DFT results

Crystal, Space group, System, Theory, Remark, Result
Ag2BiGaSe4, I-4, fixed Ag2InGaSe4 cell, DFT-PBEsol, -, lowest ω_opt(Γ) (< 0 if imaginary) -29.25 cm^-1
HfPdGe2, P4/mmm, -, DFT (r2SCAN), -, "density of states within about 0.2 eV of the Fermi energy 0.485 states/eV per atom; average band velocity magnitude at EF 6.040 10⁵ m/s; direction-averaged Drude plasma frequency 6.282 eV; ab-plane unscreened plasma frequency 5.771 eV; ħω_p,c 7.196 eV; directionally averaged resistivity–mean free path product 9.320 10⁻¹⁶ Ω m²"
YCuNiP2, I-4m2, fixed CaCuNiP2 cell, DFT-PBEsol, -, calculated band-gap energy 0.00 eV
GeS2, P42/nmc, -, r2SCAN+D3(BJ), without LO-TO splitting, highest-frequency Γ mode without LO–TO splitting 464 cm^-1
K2PtS2, Cmc21, at 1 gigapascals, evGW0@r2SCAN, -, calculated band-gap energy 2.98 eV
Zr2Cu2GaAl, P-6m2, fixed Zr2Pt2GaAl cell, LAK, -, density of states within about 0.2 eV of the Fermi energy 0.668 states/eV per atom
MgTiCu2, P4/mmm, -, PBEsol+SOC, -, calculated band-gap energy 0.00 eV
VTa, P4/nmm, -, DFT (LDA), -, calculated band-gap energy 0.00 eV
TiTa2V3N6, P3m1, -, DFT (LDA), doubtful: it includes the strain energy of another functional's geometry, formation enthalpy -1.57 eV atom⁻¹
TiPd7, Fm-3m, "+3% biaxial strain in the (001) plane, other dimensions held", HISS, -, calculated band-gap energy 0.00 eV
PdAuCuIn, Pmmm, -, hybrid DFT (HSE06), -, density of states within about 0.2 eV of the Fermi energy 0.308 states/eV per atom; average band velocity magnitude at EF 8.969 10⁵ m/s
Co2AlSi, Fm-3m, "(110) biaxial strain, ε = -0.8%", DFT (r2SCAN), -, theoretical density 6.719 g/cm^3; average nearest-neighbor distance 2.392 Å; distance from cobalt to the closest atom in its first coordination shell 2.391 Å; longest Co bond length in the first coordination shell 2.416 Å; out-of-plane strain normal to (110) 0.535 %
Zr4C2AsSe, P-6m2, -, r2SCAN+SOC, -, calculated band-gap energy 0.00 eV
Al3B2N4Sb, R3m, -, N12, -, calculated band-gap energy 0.00 eV
MgZnSSe, P-4m2, "(001) biaxial strain, ε = +1%", r2SCAN+D4, -, elastic strain energy 0.928 meV per atom; ⟨σ∥⟩ (tension positive) 0.653 GPa
Ti2CrMo3, R-3m, -, hybrid DFT (HSE06), -, B0 218 GPa
KCuF2, I-42d, -, HSE12+SOC, -, electron effective mass 0.57 m_0
4H-Ag, P63/mmc, +2.4% [11-20] uniaxial strain, DFT (r2SCAN), -, lowest ω_opt(Γ) (< 0 if imaginary) 48.30 cm^-1
ordered Hf2In0.5Al0.5, P-6m2, -, hybrid DFT (HSE06), -, calculated band-gap energy 0.00 eV
InGa5Te3Se3, Cm, -, DFT (LDA), -, directionally averaged hole effective mass (harmonic mean) 0.337 m_0
MgLu2Ag, Fm-3m, -, PBEsol+SOC, -, formation enthalpy -0.12 eV atom⁻¹
zinc-blende Si0.5Ge0.5, F-43m, "(111) biaxial strain, ε = +1.5%", GFN1-xTB (tight binding), -, elastic strain energy 4.900 meV per atom; ⟨σ∥⟩ (tension positive) 2.214 GPa
Mg2Cd2HgSeTe4, Cm, "(010) biaxial strain, ε = -3%", hybrid DFT (HSE06), without LO-TO splitting, highest-frequency Γ mode without LO–TO splitting 294 cm^-1
LaYRhNi, Amm2, -, HISS, -, calculated band-gap energy 0.00 eV